Simulation summary

Calculations on a sheet of Mn2P2S3Te3 (+4% biaxial strain in its plane) with PW91 (remark: doubtful) yield a work function of 4.95 eV.
Calculations on VHfSi2 in Pmmm with LDA yield a density of states within about 0.2 eV of the Fermi level of 0.713 states/eV per atom, a mean Fermi velocity of 3.900 10⁵ m/s, a shear modulus (Hill average) of 59.48 GPa, a Young's modulus (Hill average) of 158.6 GPa, a Poisson's ratio (Hill average) of 0.333 and a longitudinal speed of sound in a polycrystal of 5.387 km/s.